Computed values

With r2SCAN+rVV10, we obtain for a substitutional Ru impurity at the Zn site in ZnTe a nearest-neighbor Ru-Te distance (charge state +2) of 2.56 angstrom, a magnitude of the Ru displacement from its lattice site for defect charge +2 of 0.10 angstrom, a nearest-neighbor Ru-Te distance (charge state +1) of 2.59 angstrom, a magnitude of the Ru displacement from its lattice site for defect charge +1 of 0.04 angstrom, a nearest-neighbor Ru-Te distance (charge state 0) of 2.61 angstrom and a magnitude of the Ru displacement from its lattice site for defect charge 0 of 0.01 angstrom. With B2GP-PLYP-D3(BJ)//ωB97X-D3(BJ), we obtain for Cl-atom loss on electron ionization of gaseous SiCl2(OH2) (products: SiCl(OH2)⁺ + Cl + 2 e⁻) (remark: not checked against measurements) a thermochemical onset at 0 K of 10.60 eV. With rev-vdW-DF2//r2SCAN+rVV10, we obtain for H2 adsorbed on amorphous Al2O3 with 7.2 OH per nm², carrying the product of O-H* + WF6 → O-WF5* + HF (1.11 nm² cell) (remark: not checked against measurements; one patch of a glass that a learned potential made; the precursor's own reaction is doubtful; the slab has a lower form) a molecular ΔE_ads (negative for binding) of -0.12 eV. Calculations on the 11 non-hydroxyl O atoms (those within 4 Å of the defect) at interstitial H (charge -1; as a hydroxyl; nearest metals Ga at 2.4 Å, Zn at 2.5 Å, Zn at 2.5 Å, In at 2.6 Å and Ga at 2.8 Å) in non-crystalline In–Ga–Zn oxide with [In]:[Ga]:[Zn] = 1:2:1 with DFT-r2SCAN (remark: not checked against measurements; a learned potential made the glass; metals trap two of the electrons, and in HSE06 such forms are almost never as stable as charge +1; without the cell's charged background, about 0.2 eV higher per unit of positive charge) yield a mean initial-state ΔEB(O 1s) relative to the same atoms with no defect of 0.00 eV.